DFT results

[GLLB-SC] Hf2O8TiZr [C222, #21] (remark: doubtful): electron effective mass = 1.28 m_0
[DFT (r2SCAN)] MoSSe [P6_3mc, #186], two-dimensional crystal, N = 2 layers (remark: doubtful): electron effective mass = 0.55 m_0
[DFT (PBEsol)] Cs3CuO [P63/mmc]: electron effective mass = 0.54 m_0
[r²SCAN+D3(BJ)] HfPtS4 [P2/m], sheet, 2 layers (remark: doubtful: the cells may differ in a second way, such as a distortion that only some of them made, so their differences needn't come from the stated change): electron effective mass = 0.42 m_0
[DFT-LDA] SSe3W2 [C2/m, #12] (remark: doubtful): electron effective mass = 0.49 m_0
[mBJ] MgZnSn2O6 [R3]: electron effective mass = 0.34 m_0
[PBEsol+D3(BJ)] AsHg3ISSe3 [P6_3mc, #186], two-dimensional crystal, N = 2 layers: electron effective mass = 0.24 m_0
[DFT (r2SCAN)] Br5Cl3Cs12O2 [R32, #155]: electron effective mass = 0.40 m_0
[DFT (PBE)] BiLi2NbO6 [R-3, #148]: electron effective mass = 0.74 m_0
[r²SCAN+rVV10] MgP2S6Sn [C2, #5], two-dimensional crystal, N = 2 layers: electron effective mass = 0.63 m_0
[DFT (PBEsol)] MgSe5Zn4 [Cm, #8]: electron effective mass = 0.11 m_0
[PBE+D3(BJ)] CdCl2 [P-4m2, #115]: electron effective mass = 0.38 m_0
[DFT (r2SCAN)] As3Ca2Cs3Rb2 [Imm2, #44]: electron effective mass = 0.24 m_0
[DFT (PBE)] Al3B2InP6 [Cm, #8]: electron effective mass = 0.35 m_0
[r²SCAN+D3(BJ)] In2SeTe [Cm, #8]: electron effective mass = 0.12 m_0
[revPBE+D3(BJ)] NaGaSiGeO6 [C2]: electron effective mass = 0.39 m_0